Computed values

crystal  system  method  remark  absolute IR intensity A per cell (E ∥ surface, both directions summed) [km/mol]
Si(110), with one H on each top Si atom  band of the Si-H stretch of SiH bonded to three Si (the lower in wavenumber of 2 such; one mode per cell) at the reacting site after the step Si-H* + SiMe3(NMe2) → Si-SiMe3* + HNMe2, 1.3 nm² cell  PBEsol  not checked against measurements; the product may have lower forms; rough, from few k-points  62